Computed values

PBEsol+SOC gives CoNi (space group P4/nmm) a total magnetic moment per atom of 1.11 μB per atom. Measurements on CoNi (Fm-3m) find a saturation moment per atom of 1.2 μB (extrapolated to 0 K and infinite field, magnetic induction).
hybrid DFT (HSE06) predicts that Al₃PtMn₂ (space group No. 47) (up-up-down-down magnetic structure) has a computed band-gap energy of 0.00 eV.
PET-OMat-S (machine-learned potential) predicts that Ge₃Si₄C₃ (space group No. 160) has an enthalpy of formation of 0.43 eV per atom.
DFT (r2SCAN) gives AlPt₂Pd₄La₂ (space group No. 12) (ε = +3.6% along [001], all other strain components zero) a mean density of states in a window of roughly ±0.2 eV centred on EF of 0.373 states/eV per atom and a uniaxial stress (+ tensile, − compressive) of 5.527 GPa.